Q: What does r²SCAN + T-matrix give for interstitial Na (Na$_\text{i}$) in aluminum nitride (charge +1) (remark: not checked against measurements; the defect's scattering is probably a little low; a charged defect's resonance can depend on the cell's size)?
A: The lowest resonant phonon-scattering frequency (sharp or broad, from the scattering phase shifts) is 7.2 THz.

Task: estimate the HSE06 (partly with r²SCAN force constants) + T-matrix result for In on Zn's site in wurtzite ZnO [P63mc] (charge +1) (remark: not checked against measurements; the defect's scattering is probably a little low; a charged defect's resonance can depend on the cell's size).
Answer: lowest resonant phonon-scattering frequency (sharp or broad, from the scattering phase shifts) 2.5 THz

Q: What does PBEsol (partly with r²SCAN force constants) + T-matrix give for interstitial Zn (Zn$_\text{i}$) in alpha-gallia (charge +2) (remark: not checked against measurements; the defect's scattering is probably a little low; a charged defect's resonance can depend on the cell's size)?
A: The lowest resonant phonon-scattering frequency (sharp or broad, from the scattering phase shifts) is 2.9 THz.

Q: What does PBEsol (partly with r²SCAN force constants) + T-matrix give for La at the Zn position (LaZn) in indium gallium zinc oxide [R3m, no. 160] (ordered model, charge +1) (remark: not checked against measurements; the defect's scattering is probably a little low; a charged defect's resonance can depend on the cell's size; the real, disordered material conducts heat much less well)?
A: The lowest resonant phonon-scattering frequency (sharp or broad, from the scattering phase shifts) is 1.7 THz.